First-principles data

1. ordered K0.5Li3.5FeO3 (C2/m, No. 12): PBE+U net magnetic moment μ 0.00 μ_B/atom
2. IrCo intermetallic (R-3m, No. 166), under biaxial strain of -1.5% in the (0001) plane: DFT (PBE) (remark: not the ground state) net magnetic moment μ 0.84 μ_B/atom
3. Sr2TaVO7 (Cmcm): PBE+U net magnetic moment μ 0.00 μ_B/atom
4. hexagonal FeGe (P6/mmm), spins ferromagnetic: DFT (PBEsol) net magnetic moment μ 0.67 μ_B/atom [measured: FeGe (B20, P213): saturation moment per atom = 0.5 μB (bulk, field-saturated helimagnet)]
5. TiReSe4 (P-6m2): PBE+D3(BJ) net magnetic moment μ 0.10 μ_B/atom
6. Sr2FeO3Cl (P4/nmm, No. 129), ferromagnetic: r2SCAN meta-GGA net magnetic moment μ 0.68 μ_B/atom
7. La2FeTiO6 (lanthanum iron titanium oxide) (P4/mmm, No. 123), external pressure of 6 GPa: DFT (PBE) net magnetic moment μ 0.33 μ_B/atom
8. cubic Laves phase erbium dialuminide: WC net magnetic moment μ 0.81 μ_B/atom [measured: saturation moment per atom = 2.35 μB]
9. MnTe (manganese(II) telluride) (Fm-3m, No. 225): DFT-LDA (remark: not the ground state) net magnetic moment μ 1.91 μ_B/atom
10. CdCl2-type cobalt dichloride, uniaxial ε_[11-20] = +1.6%, ε⊥ = 0: PBE+rVV10L net magnetic moment μ 1.00 μ_B/atom
11. NiCO3 (R-3c), +1.5% shear strain between [11-20] and [1-100]: mBJ net magnetic moment μ 0.00 μ_B/atom
12. FeCoPdCu intermetallic (Pmmm, No. 47): DFT-LDA net magnetic moment μ 1.20 μ_B/atom
13. TlVF4 (thallium vanadium fluoride) (C2/c, No. 15): PBE+U net magnetic moment μ 0.33 μ_B/atom
14. FeCo2 intermetallic (P-6m2, No. 187), external pressure of 4 GPa: DFT-LDA net magnetic moment μ 0.51 μ_B/atom
15. LiMg2Mn3O8 (lithium magnesium manganese oxide) (R3m, No. 160), external pressure of 15 GPa: DFT (PBEsol) net magnetic moment μ 0.57 μ_B/atom
16. MnFeTi4O8 (manganese iron titanium oxide) (F-43m, No. 216), under biaxial strain of -1% in the (001) plane: DFT (PBE) net magnetic moment μ 0.43 μ_B/atom